{"compound": "clean RuAl(110)", "system": "I atom (bonded to H, and to 2 Ru of the surface) of intact adsorbed HI, adsorbed at an areal density of 1.00/nm²", "method": "r2SCAN+rVV10", "remark": "at best metastable, as a reacted form is lower", "bond length I-H [Å]": 1.68, "bond length I-Ru (to the surface) [Å]": 2.72, "height above the adsorbate-free surface's top heavy atom [Å]": 2.4}
{"compound": "oxygen vacancy (V_O) in amorphous indium gallium zinc oxide with In:Ga:Zn = 3:1:1", "system": "simulation cell of 168 atoms, sample ID 7", "method": "r2SCAN", "remark": "a learned potential made the glass; not checked against measurements; the RPA puts such levels lower in energy", "transition level below conduction band (+2/0, between each charge's most stable site) [eV]": -0.49}
{"compound": "isolated neutral Ga–Se atom pair", "system": "putative electronic ground state", "method": "scalar-relativistic r2SCAN", "energy of the next electron configuration found above the lowest (0.25 Å apart) [eV]": 0.40, "energy of the next electron configuration found above the lowest (0.45 Å apart) [eV]": 0.92, "energy of the next electron configuration found above the lowest (0.5 Å apart) [eV]": 0.24, "energy of the next electron configuration found above the lowest (0.6 Å apart) [eV]": 0.25}
{"compound": "the gas-phase dissociative electron attachment e⁻ + OsO3F2 → OsO2F2 + O⁻", "method": "ωB97M-V//ωB97X-D3(BJ)", "remark": "not checked against measurements; far from the other functionals", "thermochemical threshold energy at 0 K [eV]": 1.57}